Within DFT (r2SCAN), Pt$_{4}$AlGe$_{2}$Si(10$\bar{1}$) surface in P2$_{1}$, monoclinic is found to have a work function Φ of 4.81 eV.